Simulation summary

[r²SCAN+rVV10] tetragonal AlMnAg₂S₄ [I-4], neutral Ag vacancy (site 1 of 2), supercell of 32 atoms: spin polarisation near the Fermi level = 90.96 %, net spin moment of the cell = 15 μB, largest spin moment on one atom = 4.024 μB
[HSEsol] diamond cubic Sn, substitutional Fe, dopant: Fe, 3.12% (remark: doubtful): spin polarisation near the Fermi level = 36.19 %, net spin moment of the cell = 4.846 μB